First-principles data

In4Bi (space group P-3m1) by DFT (PBEsol) => density ρ 8.234 g/cm^3, mean nearest-neighbour distance 3.284 Å, length of lattice vector a 3.421 Å, unit-cell parameter c 13.29 Å, d_min(Bi–any atom) 3.390 Å